According to r2SCAN meta-GGA, Co2CuTe [P-3m1] (remark: the magnetic order is undecided) has a net magnetic moment of 0.93 μB/atom.
At the HSE06+D3 level, CaIn(OH)S2 [R-3m] shows a formation energy of -1.50 eV/atom.
When LaSi2 (tetragonal, ThSi2 type, I41/amd) is measured, the density is 5 g/cm³. According to r2SCAN meta-GGA, LaSi2 [P6/mmm] has a density of 4.98 g/cm³, an energy above competing phases of 33 meV/atom, a cohesive energy of 5.09 eV/atom and a states at Fermi level of 0.69 per eV per atom.
At the r²SCAN+rVV10 level, S2 Tl1 [I4/mcm, #140] shows a bulk modulus of 37 GPa.
At the r2SCAN meta-GGA level, Hf2Ru4SnSi [P4/mmm] shows a net magnetic moment of 0.00 μB/atom.
At the r2SCAN meta-GGA level, the (11-20) surface of Al6 Co1 Ga2 [P-62m, #189] (NM calculation) shows a surface energy of 1.25 J/m2.
At the r2SCAN meta-GGA level, the (001) surface of Cd9In14GeS32 [C2/m] (remark: may be polar) shows a surface energy of 0.63 J/m2.
At the r2SCAN meta-GGA level, CeCmO4 [R-3m] shows a bulk modulus of 180 GPa.